Computed values

HSE06 on r2SCAN geometries run on 4H-SiC (space group P6₃mc) in which As replaces 2.08% of the C atoms (1.0×10²¹ cm⁻³), periodic array of neutral dopants, site beside 4 Si (hexagonal), at the undoped r2SCAN lattice, site symmetry 3m, no spin-orbit coupling (remark: not checked against measurements; another form is close in energy, and other methods may prefer it) finished: root-mean-square matrix element for electron scattering by dopants, multiplied by the cell volume, at wavevector transfer 1.18 Å⁻¹ and 0.00 eV from the band edge = 73 eV Å³
TASK on r2SCAN geometries run on SnO₂ (P42/mnm) at a substitutional Mo doping level of 5.7×10²⁰/cm³ (2.08% of Sn positions), periodic array of neutral dopants, at the undoped r2SCAN lattice, no spin-orbit coupling (remark: not checked against measurements) finished: root-mean-square matrix element for electron scattering by dopants, multiplied by the cell volume, at wavevector transfer 0.57 Å⁻¹ and 1.07 eV from the band edge = 82 eV Å³
LAK on r2SCAN geometries run on Sn-substituted Si₃Ge (P-4m2, 0.694% of Si atoms replaced, dopant density 2.5×10²⁰ cm⁻³), ordered alloy, periodic array of neutral dopants, site beside 2 Si and 2 Ge, at the undoped r2SCAN lattice, site symmetry mm2, no spin-orbit coupling (remark: not checked against measurements; another form is close in energy, and other methods may prefer it) finished: root-mean-square matrix element for electron scattering by dopants, multiplied by the cell volume, at wavevector transfer 0.38 Å⁻¹ and 0.18 eV from the band edge = 14 eV Å³
HSE06 on r2SCAN geometries run on SnO2 (P42/mnm) with Hf on 6.25% of the Sn sites (1.7×10²¹ cm⁻³), periodic array of neutral dopants, at the undoped r2SCAN lattice, no spin-orbit coupling (remark: not checked against measurements) finished: root-mean-square matrix element for electron scattering by dopants, multiplied by the cell volume, at wavevector transfer 0.82 Å⁻¹ and 1.90 eV from the band edge = 49 eV Å³
LAK on r2SCAN geometries run on fluorine-doped P6₃mc ZnO with 1.39% substitution on the oxygen sublattice (5.9×10²⁰ dopant atoms/cm³), periodic array of neutral dopants, at the undoped r2SCAN lattice, no spin-orbit coupling (remark: not checked against measurements) finished: root-mean-square matrix element for electron scattering by dopants, multiplied by the cell volume, at wavevector transfer 0.40 Å⁻¹ and 0.54 eV from the band edge = 80 eV Å³
LAK on r2SCAN geometries run on P63mc phase of ZnO incorporating 1.2×10²¹ Sb atoms per cm³ in place of 2.78% of its Zn atoms, periodic array of neutral dopants, at the undoped r2SCAN lattice, site symmetry 3m, no spin-orbit coupling (remark: not checked against measurements; another form is close in energy, and other methods may prefer it) finished: root-mean-square matrix element for electron scattering by dopants, multiplied by the cell volume, at wavevector transfer 0.60 Å⁻¹ and 1.05 eV from the band edge = 110 eV Å³
HSE06 on r2SCAN geometries run on Si3Ge (P-4m2) with Bi on 2.08% of the Si sites (7.5×10²⁰ cm⁻³), ordered alloy, periodic array of neutral dopants, site beside 2 Si and 2 Ge, at the undoped r2SCAN lattice, site symmetry mm2, no spin-orbit coupling (remark: not checked against measurements; another form is close in energy, and other methods may prefer it) finished: root-mean-square matrix element for electron scattering by dopants, multiplied by the cell volume, at wavevector transfer 0.57 Å⁻¹ and 0.21 eV from the band edge = 49 eV Å³
TASK on r2SCAN geometries run on Si₃Ge (space group P-4m2) with substitutional P occupying 6.25% of the Ge sublattice (7.5×10²⁰ atoms/cm³), ordered alloy, periodic array of neutral dopants, at the undoped r2SCAN lattice, no spin-orbit coupling (remark: not checked against measurements) finished: root-mean-square matrix element for electron scattering by dopants, multiplied by the cell volume, at wavevector transfer 0.57 Å⁻¹ and 0.21 eV from the band edge = 3 eV Å³